Crystal & Space group & Case & Theory & Remark & Total magnetic moment per atom [μB/atom] \\
\hline
orthorhombic NaLiCr2F8 & #71 & +2.4% (100) biaxial strain & revPBE & - & 0.50 \\
Li4Fe3CoO8 & R-3m & - & r2SCAN & - & 0.94 \\
trigonal LiCrS2 & #164 & - & r2SCAN & not the ground state & 0.75 \\
vanadium ditelluride & - & nanosheet, biaxial in-plane strain ε = +2% & LDA & doubtful & 0.09 \\
tetragonal Fe2CoNi & #123 & -0.5% (001) biaxial strain & PBEsol & - & 1.60 \\
hexagonal MgCu2TiO4 & #187 & - & PBE & doubtful & 0.05 \\
Co2PdPt & P21/m & - & WC & - & 1.07 \\
orthorhombic V2Al4O9 & #55 & - & r2SCAN & - & 0.00 \\
beta-MnAu & - & -3% (111) biaxial strain & r2SCAN & - & 0.00 \\
rhombohedral CoNi2Cu & #160 & uniaxial strain ε = -2.4% along [11-20] & PBEsol & - & 0.69 \\
hexagonal perovskite rubidium nickel chloride & - & -2% (0001) biaxial strain & HSE06 & - & 0.40 \\
monoclinic Mn11HgO16 & #5 & - & PBE+U & - & 0.18 \\